The (Be_i + Mn_Ga) complex in wurtzite gallium nitride (P63mc) (charge +2, spin 2, about Cs symmetry, nucleus: Mn with 4 N at 1.93 to 2.21 Å, part of the defect and with the most spin) was studied in PBEsol on HSE06 geometries (remark: not checked against measurements), where its quadrupole coupling eQVzz/h of ⁵⁵Mn equals 66.4 MHz.